| compound | case | functional | remark | result |
|---|---|---|---|---|
| oxygen vacancy near the a-HfO2/a-In3GaZn2O8 interface | 3.9 Å into the amorphous In3GaZn2O8 from interface 2, at a site bonded to 4 In | hybrid DFT (HSE06) | one site in one model; a metastable level; this method missed its lab check | transition level above valence band of amorphous In3GaZn2O8 (+1/0) 1.24 eV; transition level below conduction band of amorphous In3GaZn2O8 (+1/0) 1.03 eV; transition level above valence band of amorphous HfO2 (+1/0) 1.36 eV; transition level below conduction band of amorphous HfO2 (+1/0) 4.20 eV |
| Sn_In-H complex near the a-Al2O3/a-In3GaZn2O8 interface | 0.0 Å into the amorphous Al2O3 from interface 1 | TASK | one site in one model; one charge is only metastable; the glass itself may hold the carrier; the same calculation in HSE06 missed its lab check | transition level above valence band of amorphous In3GaZn2O8 (+2/+1) 2.92 eV; transition level above valence band of amorphous In3GaZn2O8 (+2/0) 2.27 eV |